{"formula": "Zr3In3Al2", "sg": "P-62m", "xc": "r²SCAN+SOC", "formation energy [eV per atom]": -0.41}
{"formula": "tetragonal MgPtAl5", "sg": "#123", "xc": "r²SCAN-L", "formation energy [eV per atom]": -0.34}